compound	space group	case	method	remark	result	expt.
orthorhombic V6Mo3ZnSn2	Immm, orthorhombic	-	r2SCAN	doubtful; without LO-TO splitting	top optical phonon 277 cm⁻¹	-
triclinic Sc3CuO6	P-1, triclinic	+1.5% biaxial strain in the (010) plane	HSE06	-	calculated band gap 2.1 eV	-
cinnabar-type mercuric selenide	-	+1.5% biaxial strain in the (11-20) plane	rVV10	-	lowest optical phonon at the zone centre (negative if imaginary) 27.83 cm⁻¹	-
Ti2Ta2SeS	Imma	-	rVV10	-	density of states within about 0.4 eV of the Fermi level 0.611 states/eV per atom; shear modulus (Hill average) 45.05 GPa; Young's modulus (Hill average) 110.7 GPa; highest zone-centre vibration of the computed cell 322.4 cm⁻¹; energy of mixing from TiTaSe and TiTaS in the P4/nmm structure 3.118 meV/atom; Poisson's ratio (Hill average) 0.229	-
orthorhombic Mn6GaSn2Si3	Cmmm, orthorhombic	at 8 GPa	r2SCAN	-	net moment 0.8 μB per atom	-
L12 PtNi3	-	+2% biaxial strain in the (110) plane, other dimensions held	SCAN	-	net moment 0.7 μB per atom	unstrained PtNi3 (Cu3Au type, Pm-3m): saturation moment per atom = 0.415 μB (0 K, ordered state)
B2 cobalt monosilicide	-	-2.25% biaxial strain in the (001) plane	r2SCAN	-	calculated band gap 0.0 eV	-
monoclinic Ca2TaNbO7	Cm, monoclinic	-	HLE16	-	mean electronic relative permittivity 3.183; long-wavelength refractive index (mean over directions) 1.784	-